Task: estimate the hybrid DFT (HSE06) result for interstitial Ni in 4H-carborundum (global-minimum configuration found for each charge state) (remark: not checked against measurements).
Answer: Ω_rel at q = 0 8.3 Å³, formation energy sensitivity to equibiaxial tensile strain in the (001) plane for the defect with charge 0, ∂E_form/∂ε -216 meV/% and dE_f/dε (uniaxial stress ∥ [100], tensile ε > 0, q = 0) -86 meV/%

Q: What does PBEsol at r2SCAN's lattice give for a vacancy of N next to interstitial H in wurtzite AlN in P63mc (charge 0, Cs symmetry, local vibrational mode: the 2nd highest of 3, a bend or wag of H across its bonds to Al and Al)?
A: The harmonic vibrational wavenumber is 1139 cm-1.

Q: What does ωB97M-V//ωB97X-D3(BJ) give for the gas-phase ligand exchange Pt(MeCp)(CH3)3 + BCl3 → Pt(MeCp)(CH3)2Cl + BCl2CH3?
A: The quantum tunnelling correction factor at 100 °C from the Eckart model for the highest transition state is 1, the quantum tunnelling correction factor at 200 °C from the Eckart model for the highest transition state is 1, the quantum tunnelling correction factor at 300 °C from the Eckart model for the highest transition state is 1 and the quantum tunnelling correction factor at 400 °C from the Eckart model for the highest transition state is 1.

Q: What does TASK give for a stack of Al2O3 on As-terminated GaAs(001) (interface 1, the upper As-terminated (001) face of GaAs against Al2O3) (remark: one small model of the interface; the same calculation in HSE06 missed its lab check)?
A: The VBM difference, GaAs minus amorphous Al2O3 is 3.71 eV and the conduction band offset, EC(a-Al2O3) − EC(GaAs) is 0.85 eV.

Task: estimate the CCSD(T)//ωB97X-D3(BJ) result for the gas-phase bond fission of CFCl3 yielding CCl3 + F (remark: not checked against measurements).
Answer: D_0 4.50 eV

Q: What does r2SCAN+rVV10 give for a free-standing (111) film of 5 cation layers cut from polar orthorhombic (Pca21) HfO2 (polar axis c, with 1 × (F⁻ added on the positive face and H⁺ added on the negative face) per 45 Å² cell) (remark: not checked against measurements; sensitive to the arrangement of H; the k-mesh can miss a band edge)?
A: The electron affinity (EA) based on the bulk conduction band edge, on the face with positive polarisation charge is 2.97 eV and the Eea relative to the bulk conduction-band edge (negatively polarised face) is 1.54 eV.

Q: What does DFT-LDA give for polar orthorhombic (Pca21) Hf0.5Zr0.5O2 with Ge on 6.25% of the cation sites ((111) film, -2% biaxial strain, one Hf15Zr15Ge2O64 SQS) (remark: not checked against measurements)?
A: The calculated Eg (counting any defect levels) is 3.7 eV.

Task: estimate the CCSD(T)//ωB97X-D3(BJ) result for the appearance of Cl⁺ from gaseous SiHClBrI under electron impact (co-products: SiHBrI + 2 e⁻) (remark: not checked against measurements).
Answer: thermochemical threshold at 0 K 17.43 eV

Task: estimate the rev-vdW-DF2 result for an ordered monolayer of the carboxylic acid C12H24O3 (R-COOH → RCOO* + ½ H2, R = 11-hydroxyundecyl) on clean Ru(0001) single-crystal surface (molecular coverage 3.97 nm⁻², 1 per periodic cell).
Answer: number of gauche defects in the tails 0 per cell, mean number of surface anchoring bonds 2 per molecule and average adsorbate–substrate bond length d(O–Ru) 2.10 Å

Task: estimate the rev-vdW-DF2 result for the reaction Mo(acac)3(g) + 3/4 NH3(g) → Mo(s) + 3 CH3CHO(g) + 21/8 C2H4(g) + 3/4 HCN(g) + 3 CO(g) (acac: acetylacetonate) (remark: this method missed its lab check, putting depositions too far uphill).
Answer: ΔE_rxn (electronic) 8.94 eV, reaction free energy at 200 °C with each gas at 1 bar 2.18 eV, reaction free energy at 300 °C with each gas at 1 bar 0.92 eV and reaction free energy at 400 °C with each gas at 1 bar -0.33 eV

Q: What does HISS give for O vacancy decorated with 2 F atoms near the amorphous HfO2/amorphous InGa3Zn2O8 interface (depth in a-HfO2 = 0.1 Å, relative to interface 2) (remark: one site in one model; the defect moves or rebonds away from this site; a lower structure may be missing; not checked against measurements)?
A: The total binding energy with respect to 2 isolated F atoms (positive = stable), Fermi level at the middle of the a-InGa3Zn2O8 band gap is 5.73 eV and the −ΔE for the capture of 2 free F atoms, EF at the CBM of a-InGa3Zn2O8 is 9.54 eV.

Q: What does transition-state theory with Eckart tunneling on ωB97M-V//ωB97X-D3(BJ) give for the homogeneous gas-phase silylation step WO2Cl2 + SiH4 → WO2(SiH3)Cl + HCl (remark: not checked against measurements)?
A: The log10 per-collision reaction probability (HPL, 100 °C) is -28.0, the log10 per-collision reaction probability (HPL, 200 °C) is -22.8, the log10 per-collision reaction probability (HPL, 300 °C) is -19.4 and the log10 per-collision reaction probability (HPL, 400 °C) is -16.9.

Task: estimate the RPBE result for a pseudomorphic Nb overlayer on Pt(110) (remark: the same calculation in r2SCAN+rVV10 missed its lab check on wetting; the program warned about an electronic state).
Answer: energy change per atom on transferring metal from its unstrained bulk to monolayer 1 (negative when it wets) -0.77 eV, formation energy per atom of monolayer 2 relative to the unstrained bulk metal 0.31 eV, formation energy per atom of monolayer 3 relative to the unstrained bulk metal 0.05 eV, difference in surface energy between the 1 ML-covered and clean substrate, film atoms referenced to the bulk metal -1.10 J/m2, binding energy per atom of the first monolayer relative to free atoms (positive = bound) 7.16 eV and burial energy per atom of the first monolayer, below the substrate's top layer -1.16 eV

Task: estimate the scalar-relativistic LDA result for an isolated pair of neutral Zn and Pd atoms (lowest electronic state found, classical scattering by the repulsive part of the potential, by centre-of-mass energy) (remark: not checked against measurements).
Answer: σMT(E = 100 eV) 4.21 Å², σMT(E = 300 eV) 2.67 Å², σMT(E = 1000 eV) 1.45 Å² and σMT(E = 3000 eV) 0.791 Å²

Task: estimate the optB88-vdW//rev-vdW-DF2 result for the Mo/Si-terminated tetragonal MoSi2(110) surface with an adsorbed NO layer (surface cell area 1.25 nm²) (remark: not checked against measurements; at best metastable in rev-vdW-DF2; lies above a mixture of thinner and denser layers in rev-vdW-DF2).
Answer: average chemisorption or physisorption energy per adsorbate at 11.2 per nm², negative if bound -1.82 eV

Q: What does r2SCAN+rVV10 give for free-standing rs-MgO(110) (bulk space group Fm-3m, thickness of 10 cation layers) (cell: 2×2, cell area: 50 Å², HCl uptake: 2 per face per cell) (remark: not checked against measurements)?
A: The vertical distance from cation layer 1 to cation layer 2, counted from the surface and averaged over the upper and lower faces is 1.439 Å, the vertical distance from cation layer 2 to cation layer 3, counted from the surface and averaged over the upper and lower faces is 1.491 Å, the vertical distance from cation layer 3 to cation layer 4, counted from the surface and averaged over the upper and lower faces is 1.481 Å, the vertical distance from cation layer 4 to cation layer 5, counted from the surface and averaged over the upper and lower faces is 1.478 Å and the vertical distance from cation layer 5 to cation layer 6, counted from the surface and averaged over the upper and lower faces is 1.484 Å.